The (001) facet of monoclinic Hf2Ta2C3 in C2/m (5.3 Å slab) was studied in HSE06, where its density of states within about 0.2 eV of the Fermi level equals 0.329 states/eV per atom.
The (100) facet of tetragonal Pt4Zn3Ga in I4/mmm (8.0 Å slab) was studied in r2SCAN, where its work function equals 4.75 eV.
Within r2SCAN, a neutral indium-on-aluminum antisite defect (site 1 of 4) in triclinic In2Al4N3P3 in P1 (24-atom cell, chemical potentials of the pure elements) is found to have a formation energy of 2.25 eV.
Within EAM (force field), triclinic Ag4Al5 in P-1 is found to have a bulk modulus of 105 GPa.
Within MEAM (force field), the (001) surface of Pt5Ni4 in C2/m (15.1 Å film) is found to have a surface energy of 1.84 J/m².
orthorhombic Hf2VRh5 in Pbam was studied in HISS, where its density of states within about 0.4 eV of the Fermi level equals 0.405 states/eV per atom.
tetragonal Ba3SrAu8Al4Sn4 in I4mm was studied in PBEsol (remark: doubtful), where its density of states within about 0.4 eV of the Fermi level equals 0.458 states/eV per atom.
A neutral indium monovacancy (next to 3 N) in trigonal In4N2PAs in P3m1 (32-atom host supercell) was studied in r2SCAN+D4, where its density of states within about 0.4 eV of the Fermi level equals 0.297 states/eV per atom.
Within r2SCAN+SOC, Pd3Au4AgSn8 in P-3m1 is found to have a density of states within about 0.4 eV of the Fermi level of 0.355 states/eV per atom.
A neutral rhodium-on-zinc antisite defect (next to 4 Cu, 2 Rh and 6 Zn) in monoclinic RhCu2Zn5 in C2/m (32-atom host supercell) was studied in r2SCAN, where its density of states within about 0.4 eV of the Fermi level equals 0.297 states/eV per atom.
A neutral cobalt-on-phosphorus antisite defect in tetragonal Ta4CoP in I422 (24-atom cell, chemical potentials of the pure elements) was studied in r2SCAN, where its formation energy equals 2.51 eV.
Ti3CuAg2Al9 in R3 was studied in EAM (force field), where its highest zone-centre vibration of the computed cell equals 289.7 cm⁻¹ and its energy of mixing from TiCuAl3 and TiAgAl3 in the P3m1 structure equals 9.653 meV/atom.
monoclinic HfZrMo4O16 in C2 was studied in HLE17, where its electron effective mass equals 1.81 electron masses.
FeGa2Se4 in I-42m was studied in PBEsol, where its volume equals 23.3 Å³ per atom.
monoclinic Na2Cu2CrTe4 in C2/m was studied in PBEsol, where its bulk modulus equals 36 GPa.
Within MACE-MPA-0 (machine-learned potential), a neutral interstitial copper atom in monoclinic CsBiO2 in C2/c (32-atom cell, chemical potentials of the pure elements) is found to have a formation energy of 1.39 eV.
Within r2SCAN, a substitutional tellurium impurity at the sulfur site (site 4 of 6) in a sheet of Sb3AsS6 (1/18 substitution) (remark: doubtful: it relaxed to a cell whose proportions differ from the given one's by over 8%) is found to have a substitution energy of 0.33 eV.
Within PBEsol, BaCuS2 in P4/mmm is found to have an elastic constant C33 of 88.40 GPa, an elastic constant C44 of 30.32 GPa, a Poisson's ratio (Hill average) of 0.296, a longitudinal speed of sound in a polycrystal of 4.550 km/s, a transverse speed of sound in a polycrystal of 2.449 km/s and an elastic Debye temperature of 285.4 K.
Within HSE12s, the (110) facet of orthorhombic CoCrO4 in Cmcm (8.9 Å slab) is found to have a magnetic moment of 0.67 μB per atom.
Within MACE-MPA-0 (machine-learned potential), tetragonal Ta2WMn in P4/mmm is found to have a lowest optical phonon at the zone centre (negative if imaginary) of 108.2 cm⁻¹.
hexagonal Y2CS in P63/mmc was studied in r2SCAN, where its volume equals 19.2 Å³ per atom.
orthorhombic Zr2CoGe in Pmc21 was studied in PET-OMat-S (machine-learned potential), where its shear modulus (Hill average) equals 61.52 GPa, its Young's modulus (Hill average) equals 159.8 GPa, its Poisson's ratio (Hill average) equals 0.298, its longitudinal speed of sound in a polycrystal equals 5.413 km/s, its transverse speed of sound in a polycrystal equals 2.902 km/s and its elastic Debye temperature equals 369.2 K.
rhombohedral TaNi3 in R-3m was studied in r2SCAN, where its density of states within about 0.4 eV of the Fermi level equals 0.600 states/eV per atom.
Within HSEsol, a (100)-oriented film of SrAl2Te4 (thickness t ≈ 12 Å (ordered-cell indices), S substitution at the outermost Te sites) is found to have a theoretical band gap of 2.76 eV.
Within SCAN+rVV10, the (100) facet of monoclinic Pb3Sn2Se2Te3 in C2/m (12.7 Å slab) is found to have an electron affinity of 4.06 eV.
Within PBEsol, the (100) facet of Ruddlesden-Popper Ba2ZrO4 (4.2 Å slab) is found to have an ionization energy of 3.91 eV.
A substitutional palladium impurity at the aluminum site in chalcopyrite CuAlS2 in I-42d (1/8 substitution) was studied in PBEsol (remark: doubtful), where its substitution energy equals 3.03 eV.
Within PET-MAD-S 1.6 (machine-learned potential), orthorhombic ScInGaAl2N5 in C2221 is found to have a bulk modulus of 176 GPa.
Within PBEsol, a substitutional cadmium impurity at the calcium site (16-fold site) in monoclinic Ca3PdZn8 in C2/m (1/9 substitution) is found to have a density of states within about 0.4 eV of the Fermi level of 0.388 states/eV per atom.
Within HSE06, the (010) facet of monoclinic MgY2Te4 in C2/m (10.6 Å slab) is found to have an ionization energy of 5.59 eV.
Within HISS, the (110) facet of monoclinic AgMnBr3 in C2/m (11.5 Å slab) (remark: doubtful: it includes the strain energy of another functional's geometry) is found to have a surface energy of 0.13 J/m².
The (110) facet of orthorhombic AuCu2Zn in Pmm2 (10.8 Å slab) was studied in HSE12s, where its theoretical band gap equals 0.00 eV.